Calculated properties

Within r2SCAN, Ti₄TaIr (C2/m, #12) is found to have a density of 9.59 g/cm^3, an energy relative to competing phases of 20 meV per atom, a cohesive energy Ec of 6.03 eV per atom and a DOS(EF) of 1.08 per eV per atom.

CaMg₄Ag₂ (P4₂/mnm, #136) was studied in r2SCAN, where its density equals 3.70 g/cm^3, its energy relative to competing phases equals 8 meV per atom, its cohesive energy Ec equals 2.28 eV per atom and its DOS(EF) equals 0.39 per eV per atom.

ordered CuIn₀.₅Al₀.₅Se₀.₅S₁.₅ (P1, #1) was studied in r2SCAN, where its density equals 4.50 g/cm^3, its energy relative to competing phases equals 26 meV per atom and its cohesive energy Ec equals 3.90 eV per atom.

CuHg₂BS₄ (I4̄2m, #121) was studied in r2SCAN+D4, where its density equals 6.52 g/cm^3 and its energy relative to competing phases equals 80 meV per atom.

Within r2SCAN+rVV10, BiZn₂VO₆ (Pnma, #62) is found to have a density of 6.24 g/cm^3, an energy relative to competing phases of 21 meV per atom and a cohesive energy Ec of 4.74 eV per atom.

Within r2SCAN, LuZn3N3 (P63/mmc) is found to have a density of 8.15 g/cm^3, an energy relative to competing phases of -33 meV per atom and a cohesive energy Ec of 3.92 eV per atom.

Within r2SCAN+rVV10, Y5BiTe4 (Immm) is found to have a density of 6.58 g/cm^3, an energy relative to competing phases of 23 meV per atom, a cohesive energy Ec of 4.90 eV per atom and a DOS(EF) of 0.52 per eV per atom.

Na3Cu2GaO6 (C2/m) was studied in r2SCAN, where its density equals 4.63 g/cm^3, its energy relative to competing phases equals 55 meV per atom and its cohesive energy Ec equals 3.98 eV per atom.

AgZnInTe₃ (I4̄2d, #122) was studied in r2SCAN, where its density equals 5.78 g/cm^3, its energy relative to competing phases equals 11 meV per atom and its cohesive energy Ec equals 2.69 eV per atom.

Y₂MoRu₃ (R3̄m, #166) was studied in r2SCAN+rVV10, where its density equals 8.87 g/cm^3, its energy relative to competing phases equals -22 meV per atom, its cohesive energy Ec equals 6.07 eV per atom and its DOS(EF) equals 0.66 per eV per atom.

CuNi₃O₆ (P1̄, #2) was studied in r2SCAN, where its density equals 5.46 g/cm^3, its cohesive energy Ec equals 4.44 eV per atom and its DOS(EF) equals 0.07 per eV per atom.

Al₂C (P6₃/mmc, #194) was studied in r2SCAN, where its density equals 2.79 g/cm^3, its energy relative to competing phases equals 99 meV per atom and its cohesive energy Ec equals 5.01 eV per atom.

InSn₃Bi (P2₁/m, #11) was studied in r2SCAN+rVV10, where its density equals 7.84 g/cm^3, its energy relative to competing phases equals 130 meV per atom, its cohesive energy Ec equals 3.00 eV per atom and its DOS(EF) equals 0.46 per eV per atom.

Within r2SCAN+rVV10, In₄Bi₃As (P4̄3m, #215) is found to have a density of 6.85 g/cm^3, an energy relative to competing phases of 30 meV per atom, a cohesive energy Ec of 2.75 eV per atom and a DOS(EF) of 0.02 per eV per atom.

Within r2SCAN, BaInSn (P6₃/mmc, #194) is found to have a density of 5.87 g/cm^3, an energy relative to competing phases of -27 meV per atom, a cohesive energy Ec of 3.27 eV per atom and a DOS(EF) of 0.21 per eV per atom.

ordered Mg₀.₇₅Cd₀.₂₅S (Pmn2₁, #31) was studied in r2SCAN, where its density equals 2.80 g/cm^3, its energy relative to competing phases equals 15 meV per atom and its cohesive energy Ec equals 3.69 eV per atom.

MgPd₂Si (Fm3̄m, #225) was studied in r2SCAN, where its density equals 7.67 g/cm^3, its energy relative to competing phases equals 85 meV per atom, its cohesive energy Ec equals 4.25 eV per atom and its DOS(EF) equals 0.35 per eV per atom.

inverse spinel FeGa₂O₄ (Imma, #74) was studied in r2SCAN+U, where its density equals 5.90 g/cm^3 and its energy relative to competing phases equals 17 meV per atom.

Within r2SCAN, CaSc₄Si₃O₁₃ (P6₃, #173) is found to have a density of 3.63 g/cm^3, an energy relative to competing phases of 78 meV per atom and a cohesive energy Ec of 6.73 eV per atom.

ScCu₂ (P6/mmm, #191) was studied in r2SCAN, where its density equals 6.16 g/cm^3, its cohesive energy Ec equals 4.13 eV per atom and its DOS(EF) equals 0.613 per eV per atom.

Within r2SCAN, SrCoGe₃ (I4mm, #107) is found to have a density of 6.45 g/cm^3, an energy relative to competing phases of 37 meV per atom, a cohesive energy Ec of 3.97 eV per atom and a DOS(EF) of 0.38 per eV per atom.

Cu₂HgIn₂ (P4/mbm, #127) was studied in r2SCAN, where its density equals 9.93 g/cm^3, its energy relative to competing phases equals 138 meV per atom, its cohesive energy Ec equals 2.52 eV per atom and its DOS(EF) equals 0.34 per eV per atom.

Within r2SCAN, Hf₂MoGe₂ (P4/mbm, #127) is found to have a density of 11.45 g/cm^3, an energy relative to competing phases of -2 meV per atom, a cohesive energy Ec of 5.89 eV per atom and a DOS(EF) of 0.269 per eV per atom.

Within r2SCAN+U+rVV10, CaFe2Cl8 (C2/c) is found to have a density of 2.40 g/cm^3 and an energy relative to competing phases of 54 meV per atom.

AlB2-type tantalum diboride was studied in r2SCAN, where its density equals 12.30 g/cm^3, its energy relative to competing phases equals 65 meV per atom, its cohesive energy Ec equals 7.46 eV per atom and its DOS(EF) equals 0.31 per eV per atom. As measured, it has a density of 12.6 g/cm³ (AlB2 type, X-ray density) and a cohesive energy of 7.37 eV per atom (hexagonal, atomization energy from thermochemical data at 298 K).

RbGa₃ (I4̄m2, #119) was studied in r2SCAN+rVV10, where its density equals 5.05 g/cm^3, its energy relative to competing phases equals -52 meV per atom and its cohesive energy Ec equals 2.71 eV per atom.

Within r2SCAN, Ba₃Tm₄O₉ (R3, #146) is found to have a density of 7.86 g/cm^3 and an energy relative to competing phases of -6 meV per atom.

Within r2SCAN+rVV10, Ni2In-type calcium difluoride is found to have a density of 3.67 g/cm^3, an energy relative to competing phases of 177 meV per atom and a cohesive energy Ec of 5.44 eV per atom. In the lab, CaF2 (Fm-3m) shows a cohesive energy of 1548 kJ/mol. In the lab, CaF2 (fluorite, Fm-3m) shows a density of 3.2 g/cm³ (specific gravity).

β-gallia (C2/m, #12) was studied in r2SCAN, where its density equals 5.93 g/cm^3, its energy relative to competing phases equals -335 meV per atom and its cohesive energy Ec equals 4.93 eV per atom. Experiment gives it a density of 5.88 g/cm³ (β, X-ray density) and a cohesive energy of 4.94 eV per atom (heats of formation).

Y₄Ga₂O₉ (P2₁/c, #14) was studied in r2SCAN, where its density equals 5.05 g/cm^3, its energy relative to competing phases equals 29 meV per atom and its cohesive energy Ec equals 6.46 eV per atom.

Within r2SCAN+rVV10, Ni₅Se₈ (F4̄3m, #216) is found to have a density of 6.47 g/cm^3, an energy relative to competing phases of 19 meV per atom, a cohesive energy Ec of 3.90 eV per atom and a DOS(EF) of 0.51 per eV per atom.

Within r2SCAN+rVV10, Ba₂Hg₃Sn (Cm, #8) is found to have a density of 8.90 g/cm^3, an energy relative to competing phases of -10 meV per atom, a cohesive energy Ec of 2.36 eV per atom and a DOS(EF) of 0.44 per eV per atom.